r2SCAN with HSE06 band edges predicts that the $\mathrm{Hf_{Tb}}$ defect in alpha-terbium sesquisulfide (4c site at fractional coordinates (0.01, 0.25, 0.19), growth optimized for forming this defect) has a formation energy E$_f$ of the defect with charge +1 for a Fermi level at the top of the valence band of -1.34 eV and a formation energy E$_f$ of the defect with charge 0 for a Fermi level at the top of the valence band of -0.04 eV.
r2SCAN meta-GGA predicts that the (11-20) surface of LaPO$_4$ (lanthanum orthophosphate) in P6$_2$22 (terminated by half a plane of O over half a plane of O, half a plane of La$_2$P$_2$, half a plane of O, 2 O, half a plane of O and LaP) has a specific surface energy of 0.66 J/m^2.
RPA+ on r2SCAN's orbitals predicts that migration of the Ga interstitial in zinc blende boron nitride (+1 charge state) (remark: this method missed its lab check) has a migration barrier in all three dimensions of 5.53 eV.
r2SCAN+rVV10 predicts that the (010) surface of patronite VS4 in C2/c (ending in S over 2 S) has a site-projected magnetic moment of the outermost V atoms of 0.96 μB.
HSE06 hybrid DFT gives the $\mathrm{Ni_{i}}$ defect in 2H-molybdenum disulphide (remark: further charges may be stable) a transition level ε(+1/0) measured from the VBM of 0.49 eV and a transition level ε(+1/0) measured down from the CBM of 0.97 eV.
r2SCAN with HSE06 band edges gives the $\mathrm{Li_{i}}$ defect in half-Heusler LiAlGe (under the most favorable growth conditions for the defect) a formation energy E$_f$ of the defect with charge +1 for a Fermi level at the top of the valence band of 0.15 eV and a formation energy E$_f$ of the defect with charge 0 for a Fermi level at the top of the valence band of 0.55 eV.
r2SCAN with HSE06 band edges gives the $\mathrm{V_{S}}$ defect in copper mercury indium sulfide Cu$_2$HgIn$_2$S$_5$ in Cm (2a site (0.5, 0, 0.79), most favorable growth conditions for the defect) an energy of defect formation with the Fermi level at the gap centre of 1.13 eV.
HSE06 hybrid DFT predicts that $\mathrm{V_{O}}$-$\mathrm{H_{i}}$ in baddeleyite-type hafnia (remark: the atom fills the vacancy) has a total magnetic moment in charge state +1 of 0 μB.
r2SCAN meta-GGA gives the (10-11) surface of Nb2Zn3Al in R-3m (ending in Nb over Zn) a work function Φ of 3.92 eV.
r2SCAN+rVV10 predicts that the (100) surface of rock salt scandium bismuthide (terminated by ScBi over ScBi) has a work function Φ of 4.18 eV.
r2SCAN+rVV10 predicts that the (10-1) surface of Sr3Ga2As4 in C2/c (ending in Ga over As) has an outward relaxation of surface Ga atoms relative to the slab center of -0.72 Å.
r2SCAN+rVV10 predicts that the (001) surface of ZnN4H8Te in P21 (ending in H over H (out of HTe), NH (out of N2H3), N, half a plane of H, NH2 (out of N2H3), H, Te (out of HTe) and Zn, from the bulk band edges) has an ionization potential of 4.35 eV.